[DFT-PBEsol] Ca3Au2Bi2 [Cmmm]: net magnetization = 0.00 μB per atom
[DFT-r2SCAN] La5IrSe4 [I4/m]: net magnetization = 0.00 μB per atom